Computed values

Formula; Space group; Case; Functional; Result
ZrTeSe4; P2/m; -; HSE06; calculated monolayer band gap 1.43 eV
MgHgCd2S4; I-42m; In on Cd's site; r²SCAN+rVV10 with HSE06 band edges; "(1+/0) defect level above the top of the valence band 2.19 eV; (1+/0) defect level below the bottom of the conduction band 0.03 eV"